Simulation summary

hydroxylated α-cristobalite SiO2(101) (single silanols, 4.9 OH/nm²), reaction Ge-O-H* + SiCl4 → Ge-O-SiCl3* + HCl (next cycle's ligand exchange; following O-H* + GeCl4 → O-GeCl3* + HCl and then O-GeCl3* + H2O → O-GeCl2(OH)* + HCl and then O-GeCl2(OH)* + H2O → O-GeCl(OH)2* + HCl and then O-GeCl(OH)2* + H2O → O-Ge(OH)3* + HCl; the grafted Ge is bonded to one O of the surface), A_cell = 1.63 nm² by transition-state theory on HSE06-D3(BJ)//r²SCAN+rVV10 (remark: r2SCAN+rVV10 missed its lab check on barriers; a lower path may exist) -> log10 of the rate of crossing the barrier in s⁻¹ (from the gas at 1 Torr, per free site, 100 °C) -3.7, log10 of the rate of crossing the barrier in s⁻¹ (from the gas at 1 Torr, per free site, 200 °C) -2.7, log10 of the rate of crossing the barrier in s⁻¹ (from the gas at 1 Torr, per free site, 300 °C) -2.0, log10 of the rate of crossing the barrier in s⁻¹ (from the gas at 1 Torr, per free site, 400 °C) -1.4, log10 of the rate constant of crossing the barrier in s⁻¹ (from the adsorbed state, 100 °C) 1.3, log10 of the rate constant of crossing the barrier in s⁻¹ (from the adsorbed state, 200 °C) 3.5
dimerized silicon (100)-(2×1) with one Si–H bond per dimer atom, reaction Si-H* + SiH3(NSi2H6) → Si-NSi2H6* + SiH4 (ligand's swap with surface hydrogen), A_cell = 1.18 nm² by transition-state theory on r²SCAN+rVV10 (remark: not checked against measurements) -> log10 of the rate of crossing the barrier in s⁻¹ (from the gas at 1 Torr, per free site, 100 °C) -18.6, log10 of the rate of crossing the barrier in s⁻¹ (from the gas at 1 Torr, per free site, 200 °C) -14.9, log10 of the rate of crossing the barrier in s⁻¹ (from the gas at 1 Torr, per free site, 300 °C) -12.5, log10 of the rate of crossing the barrier in s⁻¹ (from the gas at 1 Torr, per free site, 400 °C) -10.7, log10 of the rate constant of crossing the barrier in s⁻¹ (from the adsorbed state, 100 °C) -11.8, log10 of the rate constant of crossing the barrier in s⁻¹ (from the adsorbed state, 200 °C) -7.0